We ran r²SCAN+D4 on Cl2 Se2 (space group Aea2) and found that its density is 2.78 g cm⁻³ and its energy relative to competing phases is 79 meV per atom.

When Ag1 Li1 O6 Ta2 (space group R3) is calculated with r²SCAN+rVV10, the density is 8.34 g cm⁻³, the energy relative to competing phases is 29 meV per atom and the E_coh is 6.46 eV per atom.

When C1 Os2 Si1 Y1 (space group Cmcm) is calculated with r²SCAN, the density is 11.17 g cm⁻³, the energy relative to competing phases is -27 meV per atom, the E_coh is 7.12 eV per atom and the D(E_F) is 0.41 per eV per atom.

When Nb1 O6 Rb2 V1 (space group C222_1) is calculated with r²SCAN, the density is 3.85 g cm⁻³ and the E_coh is 5.58 eV per atom.

When S1 Th1 (space group P6_3/mmc) is calculated with GGA-PBEsol, the density is 9.60 g cm⁻³ and the D(E_F) is 0.76 per eV per atom. When S1 Th1 (NaCl type, Fm-3m) is measured, the density is 9.51 g/cm³ (X-ray density, X-ray diffraction).

We ran r²SCAN on CsCuTeO3 (space group P21/m) and found that its density is 4.86 g cm⁻³, its energy relative to competing phases is 34 meV per atom and its E_coh is 3.75 eV per atom.

When Cl5 Cs1 Li3 Na1 (space group Pm) is calculated with r²SCAN, the density is 2.37 g cm⁻³, the energy relative to competing phases is 34 meV per atom and the E_coh is 3.39 eV per atom.

We ran r²SCAN on Al6 Au2 Pt1 (space group P-3m1) and found that its density is 7.78 g cm⁻³, its energy relative to competing phases is 8 meV per atom, its E_coh is 4.44 eV per atom and its D(E_F) is 0.32 per eV per atom.

We ran r²SCAN on Ba1 C2 O6 Zn1 (space group R-3c) and found that its density is 4.32 g cm⁻³ and its E_coh is 5.57 eV per atom.

We ran r²SCAN on Ga1 Pd1 Rh1 Ti1 (space group F-43m) and found that its density is 9.35 g cm⁻³, its energy relative to competing phases is 60 meV per atom, its E_coh is 5.02 eV per atom and its D(E_F) is 0.79 per eV per atom.

When As1 Au1 Ca1 O4 (space group Cmcm) is calculated with r²SCAN, the density is 6.34 g cm⁻³, the energy relative to competing phases is 154 meV per atom and the E_coh is 4.48 eV per atom.

We ran r²SCAN on LuBO3 (space group P63/mmc) and found that its density is 5.49 g cm⁻³ and its E_coh is 6.98 eV per atom. As measured, LuBO3 (phase not stated) has a density of 6.9 g/cm³.

We ran r²SCAN on Be1 Ca1 H1 P1 (space group P6_3mc) and found that its density is 2.43 g cm⁻³, its energy relative to competing phases is 107 meV per atom and its E_coh is 3.69 eV per atom.

When Ca1 O6 W2 (space group R32) is calculated with r²SCAN, the density is 7.35 g cm⁻³, the energy relative to competing phases is 73 meV per atom, the E_coh is 6.44 eV per atom and the D(E_F) is 0.22 per eV per atom.

When Cl1 Ge1 I1 (space group P6_3mc) is calculated with r²SCAN+rVV10, the density is 4.32 g cm⁻³, the energy relative to competing phases is 55 meV per atom and the E_coh is 2.86 eV per atom.

We ran r²SCAN on C3 Mo2 Sc2 (space group C2/m) and found that its density is 5.79 g cm⁻³, its E_coh is 6.55 eV per atom and its D(E_F) is 0.32 per eV per atom.

When K1 Rh6 Sb4 (space group P-6m2) is calculated with r²SCAN, the density is 9.40 g cm⁻³, the energy relative to competing phases is 9 meV per atom, the E_coh is 4.42 eV per atom and the D(E_F) is 0.54 per eV per atom.

We ran r²SCAN on C1 N2 Ta2 W1 (space group Amm2) and found that its density is 14.28 g cm⁻³, its energy relative to competing phases is 114 meV per atom, its E_coh is 7.70 eV per atom and its D(E_F) is 0.12 per eV per atom.

When BaBiPo2Te (space group P21/m) is calculated with rev-vdW-DF2, the density is 7.84 g cm⁻³ and the D(E_F) is 0.26 per eV per atom.

When Sc3CuO (space group R-3c) is calculated with r²SCAN+rVV10, the density is 4.51 g cm⁻³, the energy relative to competing phases is -79 meV per atom, the E_coh is 5.43 eV per atom and the D(E_F) is 0.15 per eV per atom.

When C1 Mo1 N2 Th1 (space group Cc) is calculated with r²SCAN, the density is 9.03 g cm⁻³ and the E_coh is 6.55 eV per atom.

When NaPtH3 (space group Pm-3m) is calculated with GGA-PBEsol, the density is 7.92 g cm⁻³ and the D(E_F) is 0.11 per eV per atom.

We ran r²SCAN on Bi1 Pb1 Po1 (space group P4/nmm) and found that its density is 9.73 g cm⁻³, its energy relative to competing phases is 111 meV per atom, its E_coh is 2.55 eV per atom and its D(E_F) is 0.34 per eV per atom.

We ran r²SCAN+rVV10 on LiAuAs2Te4 (space group C2/m) and found that its density is 6.82 g cm⁻³ and its E_coh is 2.90 eV per atom.